Computed values

SnGeBi4Te8 (space group Cm) | MACE-MPA-0+D3(BJ) (machine-learned potential) | Voigt–Reuss–Hill shear modulus: 16.52 GPa | polycrystalline Young's modulus (Hill): 43.59 GPa | isotropic Poisson ratio (VRH): 0.320